SbO2 in Fd-3m by r2SCAN+rVV10, from the Fermi surface -> mean free-carrier plasma frequency ωpl 0.48 eV
Mo8O15N in P1 by r2SCAN, from the Fermi surface -> mean free-carrier plasma frequency ωpl 2.42 eV